Formula  Symmetry  Method  Result  experiment
lithium palladium silicide (LiPd3Si2)  P2_1/m  DFT (r2SCAN)  density 7.80 g/cm³; energy above competing phases 41 meV/atom; cohesive energy 4.47 eV/atom; states at Fermi level 0.29 per eV per atom  -
silver magnesium vanadium fluoride (Ag24Mg7VF48)  P-1  DFT (r2SCAN)  density 5.82 g/cm³; energy above competing phases 34 meV/atom; cohesive energy 3.60 eV/atom; states at Fermi level 0.31 per eV per atom  -
DyNi4Al intermetallic  Cmmm  DFT (r2SCAN)  density 8.55 g/cm³; energy above competing phases -25 meV/atom; states at Fermi level 0.48 per eV per atom  -
YHfN2  I41/amd  DFT (r2SCAN)  density 9.50 g/cm³; energy above competing phases 68 meV/atom; cohesive energy 6.93 eV/atom; states at Fermi level 0.22 per eV per atom  -
Be35PdO36  Cm  DFT (r2SCAN)  density 3.26 g/cm³; energy above competing phases 68 meV/atom; cohesive energy 6.17 eV/atom  -
YNi3P2  Pmmn  DFT (r2SCAN)  density 6.79 g/cm³; energy above competing phases -1 meV/atom; cohesive energy 5.14 eV/atom; states at Fermi level 0.55 per eV per atom  -
strontium ruthenium tantalum oxide (Sr2RuTaO6)  C2/m  DFT (r2SCAN)  density 7.30 g/cm³; energy above competing phases 15 meV/atom; cohesive energy 6.24 eV/atom; states at Fermi level 0.27 per eV per atom  -
ilmenite-type MgGeO3  R-3  DFT (r2SCAN)  density 4.96 g/cm³; energy above competing phases 9 meV/atom; cohesive energy 5.16 eV/atom  density = 4.97 g/cm³ (ilmenite)
magnesium mercury oxide (MgHg4O5)  P3m1  r²SCAN+rVV10  density 9.52 g/cm³; energy above competing phases 207 meV/atom; cohesive energy 2.66 eV/atom; states at Fermi level 0.11 per eV per atom  -
lanthanum cobalt iron oxide (La4Co3FeO12)  P-1  r²SCAN+U  density 7.01 g/cm³; energy above competing phases 7 meV/atom  -
dysprosium magnesium titanium oxide (Dy2MgTiO6)  P2_1/c  r²SCAN0  density 7.41 g/cm³; energy above competing phases -7 meV/atom  -
praseodymium manganese germanide (PrMnGe)  P4/nmm  DFT (r2SCAN)  density 6.72 g/cm³; energy above competing phases -30 meV/atom; states at Fermi level 0.06 per eV per atom  -
Mn5Co6Ga intermetallic  Cmmm  DFT (r2SCAN)  density 8.45 g/cm³; energy above competing phases 53 meV/atom; cohesive energy 4.09 eV/atom; states at Fermi level 0.59 per eV per atom  -
calcium aluminum arsenide (Ca3Al2As4)  C2/c  DFT-PBEsol  density 3.70 g/cm³; energy above competing phases 8 meV/atom  density = 3.71 g/cm³ (X-ray density, X-ray diffraction)
barium scandium protactinium oxide (Ba2ScPaO6)  Fm-3m  DFT (r2SCAN)  density 6.85 g/cm³; energy above competing phases 5 meV/atom; cohesive energy 6.80 eV/atom  -
AgAsSe2  R-3m  DFT (r2SCAN)  density 6.59 g/cm³; energy above competing phases 69 meV/atom; cohesive energy 2.78 eV/atom  -